Simulation summary

- Fm-3m HfN(100) on P63/mmc WSe2(0001): r²SCAN+rVV10 shortest interfacial contact distance 2.95 Å, dipole potential step across the interface -1.85 eV
- Cmcm TiSi2(010) on I-42d CuAlTe2(110): r²SCAN+rVV10 shortest interfacial contact distance 2.36 Å, dipole potential step across the interface -0.95 eV
- cubic TmAu(110) deposited on InSe(0001) (P-6m2): r²SCAN+rVV10 shortest interfacial contact distance 2.66 Å, dipole potential step across the interface -1.91 eV
- R-3m Sb2Te3(0001) on R-3m B(10-11): r²SCAN+rVV10 shortest interfacial contact distance 2.29 Å, dipole potential step across the interface -0.69 eV
- fcc Al(100) deposited on monoclinic La2Si2O7(100): r²SCAN+rVV10 shortest interfacial contact distance 1.79 Å, dipole potential step across the interface 1.09 eV
- cubic YPd3(100) deposited on orthorhombic Mg2SiO4(101): r²SCAN+rVV10 shortest interfacial contact distance 2.30 Å, dipole potential step across the interface 1.91 eV
- tetragonal Sn(100) deposited on tetragonal AlGaAs2(100) [zincblende (110)]: r²SCAN+rVV10 shortest interfacial contact distance 2.75 Å, dipole potential step across the interface -0.50 eV
- bcc V(110) deposited on tetragonal AlInAs2(100) [zincblende (110)]: r²SCAN+rVV10 shortest interfacial contact distance 2.49 Å, dipole potential step across the interface 0.72 eV
- tetragonal WSi2(110) deposited on tetragonal MgSiAs2(100): r²SCAN+rVV10 shortest interfacial contact distance 2.32 Å, dipole potential step across the interface -0.42 eV
- Pm-3m TbZn(110) on Pnma SnS(100): r²SCAN+rVV10 shortest interfacial contact distance 2.53 Å, dipole potential step across the interface 0.00 eV
- cubic CoSi2(111) deposited on monoclinic Ta2O5(110): r²SCAN+rVV10 shortest interfacial contact distance 1.72 Å, dipole potential step across the interface 1.13 eV
- body-centered tetragonal In(110) deposited on tetragonal MgH2(100): r²SCAN+rVV10 shortest interfacial contact distance 2.14 Å, dipole potential step across the interface 0.25 eV
- cubic Nb3Sn(111) deposited on orthorhombic Ag3PS4(010): r²SCAN+rVV10 shortest interfacial contact distance 2.39 Å, dipole potential step across the interface -1.29 eV
- trigonal SiTe2(01-11) deposited on tetragonal BaO2(001): r²SCAN+rVV10 shortest interfacial contact distance 3.48 Å, dipole potential step across the interface 0.17 eV
- trigonal ZrTe2(0001) deposited on tetragonal HfO2(101): r²SCAN+rVV10 shortest interfacial contact distance 3.26 Å, dipole potential step across the interface -0.06 eV
- hexagonal Pm(0001) deposited on hexagonal InGaO3(0001): r²SCAN+rVV10 shortest interfacial contact distance 2.24 Å, dipole potential step across the interface -0.99 eV
- Pmmn Ag3Sn(001) on P42/mnm MgSb2O6(100): r²SCAN+rVV10 shortest interfacial contact distance 2.11 Å, dipole potential step across the interface -1.86 eV
- Fm-3m Co2MnSi(111) on P63/mmc InSe(0001): r²SCAN+rVV10 shortest interfacial contact distance 2.35 Å, dipole potential step across the interface -1.14 eV
- Fd-3m TiW(100) [bcc (100)] on Fm-3m NaH(100): r²SCAN+rVV10 shortest interfacial contact distance 1.84 Å, dipole potential step across the interface 2.68 eV
- cubic AuZn(110) deposited on M'-GdTaO4(010): r²SCAN+rVV10 shortest interfacial contact distance 2.06 Å, dipole potential step across the interface 0.87 eV
- rutile IrO2(110) deposited on orthorhombic BaTiO3(100): r²SCAN+rVV10 shortest interfacial contact distance 1.91 Å, dipole potential step across the interface 0.65 eV
- Fm-3m Rh(100) on P-4m2 AlInAs2(001) [zincblende (100)]: r²SCAN+rVV10 shortest interfacial contact distance 2.38 Å, dipole potential step across the interface 1.11 eV
- hexagonal TaB2(0001) deposited on orthorhombic SiS2(100): r²SCAN+rVV10 shortest interfacial contact distance 2.38 Å, dipole potential step across the interface -0.43 eV
- Pm-3m PdCu3(111) on P-3m1 ZrSe2(0001): r²SCAN+rVV10 shortest interfacial contact distance 2.44 Å, dipole potential step across the interface -0.27 eV